Formula	Case	Functional	Remark	ΔE_ads of the pre-reaction complex (negative when bound) [eV]
α-cristobalite SiO2(101) with 4.9 single silanols per nm²	reaction Ga-O-H* + Zr(NMe2)4 → Ga-O-Zr(NMe2)3* + HNMe2 (next cycle's ligand exchange; following O-H* + GaMe3 → O-GaMe2* + CH4 and then O-GaMe2* + H2O → O-GaMe(OH)* + CH4 and then O-GaMe(OH)* + H2O → O-Ga(OH)2* + CH4; the grafted Ga is bonded to one O and one OH of the surface), 1.63 nm² cell	r2SCAN+rVV10	not checked against measurements; includes a rearrangement of the surface; the starting surface has a lower form	-2.45